Calculated properties

formula	symmetry	theory	result
Cd2CaP2	P-3m1, #164	HSE06 with spin-orbit coupling where it matters, averaged at 300 K	average effective mass of holes with the HSE06 hybrid functional 0.57 m_e
Co6MgY4Ge6	Im-3m, #229	r2SCAN	heat of formation -0.52 eV atom⁻¹
PbNa6O5	I4mm, #107	G0W0 with spin-orbit coupling	computed band gap E_g 3.37 eV
Sn2InSe2Br	P3m1, #156	r2SCAN+rVV10	average volume per atom 29.4 Å³ per atom
wurtzite gallium phosphide	-	r2SCAN	computed Kane parameter E_p for the transition across the lowest direct bandgap 0.00 eV; computed offset of the absorption edge above E_g 0.77 eV
antimony selenobromide	P3m1, #156	r2SCAN+rVV10 with independent particles and r2SCAN+rVV10's gap, at long wavelengths	static birefringence Δn (IPA) 0.290; independent-particle refractive index in the long-wavelength limit 3.30
CuY2Si3	P6/mmm, #191	r2SCAN	net magnetization 0.00 μB/atom
MoFeLi3O5	P1, #1	r2SCAN	density ρ 4.77 g/cm3; ΔE vs. competing phases 27 meV per atom; cohesion energy 4.99 eV atom⁻¹